With r²SCAN, we obtain for beta-HfNBr a ΔHf of -1.91 eV per atom. Calculations on Cs4Cd6OS7 [P1] with r2SCANh yield a ΔHf of -1.10 eV per atom.